Q: What does LAK on r2SCAN geometries give for an In atom (bonded to 5 O; 3.95 Å from the defect) at an O vacancy (charge +2; the missing O was bonded to 2 In and 2 Zn; nearest metals Zn at 2.3 Å, In at 2.5 Å, Zn at 3.1 Å, Ga at 3.3 Å and In at 3.3 Å) in amorphous InGaZnO4 of low density (5.24 g/cm³) (remark: such values missed their lab check, which had only other elements; a learned potential made the glass; the sign means little, as η is near 1)?
A: The quadrupole coupling C_Q of ¹¹⁵In is 219 MHz.